Calculated properties

Task: estimate the MACE-MPA-0 (machine-learned potential) result for Sr2Mg2HfScPt4 [C222].
Answer: arithmetic mean of the Voigt and Reuss shear moduli 24.65 GPa, Young's modulus (Voigt–Reuss–Hill average) 66.06 GPa, max. Γ phonon freq. (computed cell) 267.9 1/cm, ΔE_mix vs. I-4m2 SrMgScPt2 and I-4m2 SrMgHfPt2 -1.193 meV atom⁻¹, polycrystalline Poisson's ratio ν (Hill average) 0.340 and longitudinal sound velocity vl (polycrystalline) 3.391 km/s

Q: What does WC give for SnGeSi4 [Imm2] (remark: doubtful: it includes the strain energy of another functional's geometry)?
A: The E_form is 0.09 eV/atom.